{"formula": "Ti₂TaMo₂S₂", "sg": "I4/mmm, no. 139", "xc": "r2SCAN, for the best-conducting or the mean polarisation", "remark": "above a zero of ε1 at 1.11 eV that is too damped to count", "lowest plasmon energy (best-conducting or mean polarization) [eV]": 22.69}
{"formula": "Mg₃Cd", "sg": "I4/mmm, no. 139", "xc": "r2SCAN, for the best-conducting or the mean polarisation", "lowest plasmon energy (best-conducting or mean polarization) [eV]": 10.33}
{"formula": "Ba₂MgGe₂", "sg": "P4/mbm, no. 127", "xc": "r2SCAN+rVV10, for the best-conducting or the mean polarisation", "remark": "above a zero of ε1 at 0.62 eV that is too damped to count", "lowest plasmon energy (best-conducting or mean polarization) [eV]": 9.56}
{"formula": "ScCBr", "sg": "C2/m, no. 12", "xc": "r2SCAN+rVV10, for the best-conducting or the mean polarisation", "lowest plasmon energy (best-conducting or mean polarization) [eV]": 2.81}
{"formula": "MgPtPb", "sg": "F-43m, no. 216", "xc": "r2SCAN+rVV10, for the best-conducting or the mean polarisation", "lowest plasmon energy (best-conducting or mean polarization) [eV]": 2.64}
{"formula": "CaCu₂As₂", "sg": "I4/mmm, no. 139", "xc": "r2SCAN, for the best-conducting or the mean polarisation", "remark": "above a zero of ε1 at 0.75 eV that is too damped to count", "lowest plasmon energy (best-conducting or mean polarization) [eV]": 15.33}
{"formula": "LiPdGa", "sg": "Pnma, no. 62", "xc": "r2SCAN, for the best-conducting or the mean polarisation", "lowest plasmon energy (best-conducting or mean polarization) [eV]": 11.57}
{"formula": "Cu3Al", "sg": "I4/mmm", "case": "wavelength: 2480, thickness: 10", "xc": "r2SCAN, for the best-conducting or the mean polarisation", "lowest plasmon energy (best-conducting or mean polarization) [eV]": 17.93}
{"formula": "Ca2Pd2Ge", "sg": "Fdd2", "xc": "r2SCAN, for the best-conducting or the mean polarisation", "remark": "above a zero of ε1 at 0.16 eV that is too damped to count", "lowest plasmon energy (best-conducting or mean polarization) [eV]": 10.81}
{"formula": "RhIrO₄", "sg": "P2/c, no. 13", "xc": "r2SCAN, for the best-conducting or the mean polarisation", "remark": "above a zero of ε1 at 1.01 eV that is too damped to count", "lowest plasmon energy (best-conducting or mean polarization) [eV]": 7.53}
{"formula": "Au₂BiP₂", "sg": "Cmcm, no. 63", "xc": "r2SCAN, for the best-conducting or the mean polarisation", "lowest plasmon energy (best-conducting or mean polarization) [eV]": 17.11}
{"formula": "Pt₂Ga₂Sn", "sg": "P-3m1, no. 164", "case": "wavelength: 633, thickness: 10", "xc": "PBEsol, for the best-conducting or the mean polarisation", "lowest plasmon energy (best-conducting or mean polarization) [eV]": 13.12}
{"formula": "Na2BaPt", "sg": "Cmcm", "xc": "r2SCAN, for the best-conducting or the mean polarisation", "lowest plasmon energy (best-conducting or mean polarization) [eV]": 6.45}
{"formula": "BaBe₂Si₂", "sg": "I4/mmm, no. 139", "xc": "r2SCAN, for the best-conducting or the mean polarisation", "remark": "above a zero of ε1 at 0.72 eV that is too damped to count", "lowest plasmon energy (best-conducting or mean polarization) [eV]": 13.27}
{"formula": "CaPd2Ge2", "sg": "I4/mmm", "case": "wavelength: 633, thickness: 10", "xc": "PBEsol, for the best-conducting or the mean polarisation", "remark": "above a zero of ε1 at 2.44 eV that is too damped to count", "lowest plasmon energy (best-conducting or mean polarization) [eV]": 14.00}
{"formula": "AcNbO3", "sg": "Imma", "case": "wavelength: 633, thickness: 200", "xc": "PBEsol, for the best-conducting or the mean polarisation", "lowest plasmon energy (best-conducting or mean polarization) [eV]": 2.71}